First-principles data

1. Mn replacing Ti at the (113) twin boundary in C54-phase TiSi2, substituting on the most open Ti site, one solute atom per 0.72 nm², with a the shortest axis and c the longest: DFT-r2SCAN (remark: not checked against measurements) impurity segregation energy with respect to a substitutional lattice site in bulk TiSi2 (negative if bound) -0.43 eV
2. amorphous In-Ga-Zn-O (In:Ga:Zn = 1:3:2), Zn atom (bonded to 5 O; 2.84 Å from the defect) at interstitial H (charge -1; as a hydroxyl; nearest metals Ga at 2.4 Å, Zn at 2.5 Å, In at 2.6 Å, Zn at 2.8 Å and Zn at 2.8 Å): HSE06 on r²SCAN geometries (remark: such values missed their lab check; a learned potential made the glass; metals trap two of the electrons, and in HSE06 such forms are almost never as stable as charge +1) nuclear quadrupole coupling constant C_Q of ⁶⁷Zn -21.3 MHz
3. amorphous In-Zn oxide (In:Zn = 5:1), In atom (bonded to 6 O; 3.39 Å from the defect) at interstitial H (charge -1; as H on metal; nearest metals In at 1.9 Å, In at 2.0 Å, In at 2.9 Å, In at 3.1 Å and In at 3.3 Å): DFT-r2SCAN (remark: such values missed their lab check, which had only other elements; a learned potential made the glass; usually not the lowest form at this charge; includes a lasting rearrangement of the glass) C_Q(¹¹⁵In) -146 MHz, electric field gradient asymmetry parameter 0.28
4. wet-etch step in which HF2⁻(aq) cleaves the Si-Si bond of SiH3-SiH3 (cluster model of Si), etchant at 1 mol/L, no additional explicit waters, associative path: PBE0-D3(BJ)/SMD//B3LYP-D4 (remark: this method missed its lab check; the change with temperature is unreliable; B3LYP-D4 and ωB97M-V disagree, so the saddle may be misplaced; with so few waters the barrier may be far off) per-bond log10 TST rate (rate in s⁻¹) for 1 M etchant at T = 80 °C 0.9
5. monoclinic zirconium oxide (P21/c, no. 14), pair made of tantalum replacing zirconium and nitrogen replacing oxygen, defect charge 0, O site with CN = 4, host d(O–Zr) = 2.15–2.27 Å: DFT-r2SCAN (remark: such values missed their lab check, which had only other elements) initial-state Zr 3d BE shift vs. the perfect crystal (avg. of 2 atoms, 2.7 Å from defect center) -0.23 eV, initial-state Zr 3d core-level shift ΔE_B with respect to the perfect crystal for the atom at 3.1 Å from the defect centre -0.10 eV, initial-state Zr 3d core-level shift ΔE_B with respect to the perfect crystal for the atom at 4.6 Å from the defect centre 0.11 eV
6. Ga2O3 with an amorphous structure, one N2 molecule: r²SCAN+rVV10 (remark: not checked against measurements; a learned potential made the glass; for the intact gas, which may also react with the glass; in some cells one of the path's saddles is unconfirmed, so the barrier may be too low, or a lower path may be missing, or the barrier is only a lower bound for its path) energy barrier for permeation from the gas phase to the highest saddle point on the most favourable path through the glass, median across 5 simulation cells 4.03 eV, activation energy for permeation with ZPE correction (peak of the most favourable route through the glass, measured from the free gas, median across 5 cells) 4.09 eV, overall diffusion barrier along the optimal minimum-energy path (MEP) through the glass, referenced to the lowest-energy site (5-cell median) 3.54 eV, ZPE-corrected diffusion barrier (highest point on the lowest-barrier path through the glass, relative to the most stable site, median of 5 cells) 3.55 eV
7. glassy In2O3, In atom (bonded to 6 O at 2.13 to 2.23 Å) (the higher in coupling of 2 such), melt-quench model no. 6, without defects: r²SCAN with semicore states (remark: such values missed their lab check, which had only other elements; a learned potential made the glass) C_Q(¹¹⁵In) 162 MHz
8. wurtzite gallium(III) nitride (P63mc, no. 186), pair made of oxygen replacing nitrogen and cadmium replacing gallium, charge 0, atom: Cd with 3 N at 2.16 Å and 1 O at 2.28 Å, part of the defect: PBEsol ΔSCF on r²SCAN geometries (remark: such values missed their lab check, which had only other elements) Cd 3d core-level binding energy shift relative to substitutional Cd on the Ga site in charge state -1 0.78 eV
9. the gas-phase dissociative electron attachment e⁻ + Al(EtCp)Me → Al(EtCp) + CH3⁻: CCSD(T)//ωB97X-D3(BJ) (remark: not checked against measurements) 0 K thermochemical threshold energy 0.96 eV
10. B4 zinc(II) oxide, pair made of a vacant zinc site and silver replacing zinc, N↑ − N↓ equivalent to 1 μB at q = 0 and 0 μB at q = -1: DD-r²SCAN (remark: a lower electronic state was found; from an extrapolated curve; such barriers missed their lab check, and real ones can be far lower) classical hole trapping barrier from configuration-coordinate potential energy curves, defect charge -1 before capture 0.08 eV
11. Ti in place of Cu at a Σ5 symmetric tilt grain boundary in FCC Cu (boundary plane (210), tilt axis [001]), GB doped with 1 Ti per 0.14 nm², tension along z (GB normal) at 0 K, ε_xx = ε_yy = 0, 30-site bicrystal, min. width 3.6 Å, inter-GB distance 12 Å, ε_zz referred to the undoped bicrystal length, σ_zz > 0 for tension: DFT-PBEsol normal stress under 0% tensile strain 0.4 GPa, normal stress under 3% tensile strain 5.8 GPa, normal stress under 6% tensile strain 10.0 GPa, normal stress under 9% tensile strain 13.5 GPa, normal stress under 12% tensile strain 16.0 GPa, normal stress under 15% tensile strain 17.7 GPa
12. unbroken Si–O bond near the interface of nitrided SiO2 on (001) silicon, 0.9 Å into the amorphous SiO2 from interface 1, total charge 0, reaction: among the atoms of Si-O + HF, a step that breaks F-H and forms Si-F and O-H: RPBE (remark: one path at one site in one model; a more direct path may be much lower; not checked against measurements) E_a,fwd 1.81 eV, reverse reaction barrier 0.55 eV
13. zircon-type hafnium orthosilicate, pair made of lanthanum replacing hafnium and lanthanum replacing hafnium, charge 0, spin 1, about C1 symmetry, nucleus: La with 8 O at 2.27 to 2.52 Å, part of the defect, 6.05 Å from the atom with the most spin: DFT-HSE06 (remark: the defect's images may have set the spin's place; the isotropic part lacks core polarization) lanthanum-139 principal hyperfine constant closest to zero 34.9 MHz, intermediate-magnitude principal value of the HFC tensor A(¹³⁹La) -51.7 MHz, largest-magnitude principal value of the ¹³⁹La hyperfine tensor -55.2 MHz
14. AlI3 adsorbed on Al-terminated γ-TiAl(110) precovered with 3.7 CH3CH(CH3)O per nm², surface cell area 1.37 nm²: rev-vdW-DF2 (remark: this method missed its lab check on clean surfaces; the surface itself rearranges; the layer rearranges into a higher form than its reference, and a lower one may exist; it may split as it lands; the search may have missed a lower arrangement of the layer) binding energy to the surface (negative if bound) -0.79 eV
15. C diffusion along the coincidence interface of Mo(110) with bcc Ta(110), coincidence lattice with 9:8 surface cells, θ = 19.5°, ε(Ta) = 1.1%, 1.1%: DFT-r2SCAN (remark: this method missed its lab check; an idealized interface; metastable, as the host can rebuild around the defect; the defect probably lies lower away from the interface; an atom of the conductor has entered the other material) diffusion activation energy along [-111], including any defect formation 1.39 eV, diffusion activation energy along [1-12], including any defect formation 1.39 eV, activation energy difference relative to bulk diffusion, along the easiest direction 0.07 eV, activation energy of the triple product sδD_gb minus that of bulk diffusion (easiest direction) -1.34 eV
16. Si2CN4 (Aea2), interstitial Fe: DFT-HSE06 (remark: a lower state may be missing; this method missed its lab check) highest stable charge state 2 e
17. elementary step cyclo[C(CH3)CH(O)CHCCH]* + O* -> cyclo[C(CH3)CCCHCH(O)]* + OH* on the Ir(100) surface: harmonic transition-state theory on optB88-vdW//rev-vdW-DF2 (remark: the same calculation in rev-vdW-DF2 missed its lab check on barriers) common logarithm of the rate constant of the forward reaction in s⁻¹ per site, at 200 °C and unit coverages -0.8, common logarithm of the rate constant of the forward reaction in s⁻¹ per site, at 300 °C and unit coverages 1.6, common logarithm of the rate constant of the forward reaction in s⁻¹ per site, at 400 °C and unit coverages 3.3, log10 of the reverse rate constant in s⁻¹ at 300 °C, per site at unit coverages 1.0
18. Ta atom at the coherent Rh/Ru interface with Rh(111) ∥ Ru(0001), one solute per 0.75 nm² of interface, lattice-matched at 1:1 surface cells with a 0° twist, mismatch strain of -0.6% and -0.6% taken up by Ru: DFT-PBEsol (remark: the same calculation in r2SCAN missed its lab check; an idealized interface, with no sites tried inside the Ru; the conductor would break within itself first) Rice-Wang change in work of separation per solute atom, solute on the Ru fracture surface (negative if embrittling) 2.52 eV
19. germanium-doped InAlP2 (P-4m2) containing 6.8×10²⁰ cm⁻³ of substitutional Ge_Al (6.25% of that sublattice), ordered alloy, periodically repeated neutral dopants, lattice constants fixed at the undoped r2SCAN values, no SOC: TASK on r²SCAN geometries (remark: not checked against measurements) calculated mean energy of the majority-spin in-gap impurity band above the valence band maximum 1.85 eV, calculated minimum energy E_min of the impurity-derived majority-spin gap states (vs. VBM) 1.70 eV, calculated energy from the top of the valence band to the top of the majority-spin impurity band within the bandgap 1.94 eV, fractional occupancy f of the majority-spin impurity band within the gap 100 %, Ge-projected weight of the in-gap impurity band (majority spin) 29 %, contribution of the atoms neighboring Ge to the majority-spin in-gap impurity band 46 %
20. indium zinc oxide (amorphous, 1 In per 5 Zn), O atom (neighbours Zn at 1.98 Å (which has 4 O), Zn at 2.00 Å (4 O), Zn at 2.11 Å (2 O), In at 2.11 Å (5 O); H at 2.30 Å; 2.3 Å from the defect) at an O vacancy with one H 2.3 Å away (charge -1; as H on metal; the missing O was bonded to 1 In and 4 Zn; the metals nearest to the vacant site are Zn at 1.5 Å, Zn at 1.7 Å, Zn at 2.0 Å, Zn at 2.4 Å and In at 2.4 Å): LAK on r²SCAN geometries (remark: such values missed their lab check; a learned potential made the glass; it may ionize in a larger cell; metals trap two of the electrons, and in HSE06 such forms are almost never as stable as charge +1; the sign means little, as η is near 1) oxygen-17 quadrupolar coupling C_Q 2.09 MHz, electric field gradient asymmetry parameter 0.90
21. one Cd atom on a free-standing octahedral (1T) PtSe2 monolayer missing one Se atom from the upper face and a nearest Se atom from the lower face: HSE06+rVV10 on r²SCAN+rVV10 geometries (remark: the same calculation in r2SCAN+rVV10 missed its lab check) −ΔE_ads at the most stable site, relative to the free atom 1.87 eV, saddle-point energy for passing through, measured from the free-atom limit -0.88 eV, energy change from an adatom on the pristine sheet to the most stable site -1.62 eV, transition-state energy for passing through the sheet, relative to an adatom on the pristine sheet -0.63 eV
22. Al(C2H5)2Cl* → Al(C2H5)Cl* + C2H5* step on Al-terminated D0₂₃ ZrAl3(110): r²SCAN+rVV10//rev-vdW-DF2 (remark: the same calculation in rev-vdW-DF2 missed its lab check; no saddle was found on the path; the top lies below the separated reactants or products) activation energy along the proposed path, from the adsorbed reactant -0.01 eV, peak energy of the proposed reaction pathway with respect to the gaseous reactant -1.77 eV
23. indium zinc oxide (amorphous, 2 In per 1 Zn), O atom (bonded to 2 In and 1 Zn; 3.72 Å from the defect) at interstitial H (charge -1; as a hydroxyl; nearest metals Zn at 2.5 Å, Zn at 2.6 Å, Zn at 2.6 Å, In at 2.7 Å and In at 2.8 Å): DFT-r2SCAN (remark: such values missed their lab check; a learned potential made the glass; it may ionize in a larger cell; metals trap two of the electrons, and in HSE06 such forms are almost never as stable as charge +1) oxygen-17 quadrupolar coupling C_Q 4.98 MHz, electric field gradient asymmetry parameter 0.51
24. As substituting for Ga in free-standing monolayer GaS: DFT-HSE06 (remark: such values missed their lab check) (+/2+) defect level above the top of the valence band 0.32 eV, (+/2+) defect level below the bottom of the conduction band 2.92 eV, Fermi-level position of the +2/+1 charge-state transition, with the vacuum level as zero -6.46 eV, (0/+) defect level above the top of the valence band 0.81 eV, donor ionization energy (0/+) 2.42 eV, Fermi-level position of the +1/0 charge-state transition, with the vacuum level as zero -5.96 eV
25. fluorinated alpha-Al2O3(0001), 10.2 F/nm², reaction Al* + F* + CF3COOH(g) → Al(CF3COO)* + HF(g) at a top Al atom (originally bonded to 3 F and 3 O), for a reconstructed variant of the surface, lateral cell area 1.37 nm²: HSE06-D3(BJ)//r²SCAN+rVV10 (remark: not checked against measurements; the surface has many rebuilt forms, and lower ones may exist) ΔE of ligand uptake -1.06 eV
26. silicon-rich a-SiN:H ([H] = 13 at.%, cell composition Si52N56H16), reaction Si-H + HBr → Si-Br + H2 of one molecule with one Si-H bond, at one 1.5 Å bond picked for a low transition state and for a low product, with the attacked Si bonded to 1 H, 2 N and 1 Si, and the leaving H to 1 Si, with the molecule beside it, before it reacts: r²SCAN+rVV10 (remark: the glass is a bond-switching model) atoms-in-molecules (AIM) charge on the Si undergoing attack 2.06 e, leaving H Bader charge -0.59 e, partial charge (Bader) on the molecule's Br -0.34 e, net Bader charge on the transferring H 0.24 e
27. SiO2(101) (α-cristobalite, 4.9 single silanols/nm²), band of the Si-O stretch of O bonded to Si and Ta (mixed with the motion of the slab's own bonds; one mode per cell) at the reacting site before the step Ta-O-H* + HfCl4 → Ta-O-HfCl3* + HCl (earlier: TaCl5 binds at O-H and loses Cl as HCl, then H2O replaces the grafted group's Cl with OH, releasing HCl (four times)), cell area 1.6 nm²: DFT-PBEsol (remark: not checked against measurements) integrated IR absorption intensity per cell, polarised along the surface normal 370 km/mol
28. GeSe with an amorphous structure, reaction Ge-Se + NH3 → Ge-NH2 + H-Se of one molecule with one Ge-Se bond, one selected typical bond of 2.4 Å, first shell of 2 Se and 2 Ge around the attacked Ge and 2 Ge around the departing Se, whose bond angle is 96°: rev-vdW-DF2 on r²SCAN+rVV10 geometries (remark: not checked against measurements; a learned potential made the glass; other bonds change too) pre-reactive complex energy relative to the separated reactants (free molecule and empty glass) -0.21 eV
29. germanium-I, substitutional molybdenum, at the measured lattice, charge 0, spin 1, about Td symmetry, nucleus: Ge with 4 Ge at 2.45 Å, 4.03 Å from the atom with the most spin, mean of 12 alike: DFT-HSE06 (remark: the isotropic part lacks core polarization) ⁷³Ge principal hyperfine coupling constant of smallest magnitude -5.43 MHz, ⁷³Ge A-tensor principal component (second largest in magnitude) -5.44 MHz, largest-magnitude principal value of the ⁷³Ge hyperfine tensor -6.26 MHz
30. the gas-phase protolysis Rh(OH)2F4 + H2O → Rh(OH)3F3 + HF: transition-state theory with Eckart tunneling on r²SCAN-D4//ωB97X-D3(BJ) (remark: the same calculation in ωB97M-V missed its lab check on rates) log10 k at 100 °C (high-pressure limit, k in cm³ molecule⁻¹ s⁻¹) -25.4, log10 k at 200 °C (high-pressure limit, k in cm³ molecule⁻¹ s⁻¹) -22.8, log10 k at 300 °C (high-pressure limit, k in cm³ molecule⁻¹ s⁻¹) -21.1, log10 k at 400 °C (high-pressure limit, k in cm³ molecule⁻¹ s⁻¹) -19.8
31. HfO2 (Pca21), F on O's site next to Ti on Hf's site, charge +2, spin 1/2, on the O site with 3 Hf at a mean 2.10 Å, about C1 symmetry, nucleus: O with 1 Ti at 1.88 Å and 2 Hf at 2.26 to 2.51 Å, 2.23 Å from the atom with the most spin: DFT-HSE06 (remark: the electron may be partly the host's own) p contribution to the site's PAW-sphere spin magnetisation 0.333 electrons
32. fourth transition state in the aqueous cleavage of the Si-O bond of Si(NH2)3-OSiH3 (a cluster model of silicon oxynitride) by H2F3⁻, 3 further explicit waters, etchant at 1 mol/L, associative path; at this point: Si-O breaks and H transfer: B3LYP-D4/C-PCM Si–O_LG distance (LG: leaving group) 2.457 angstrom, imaginary frequency magnitude 85 1/cm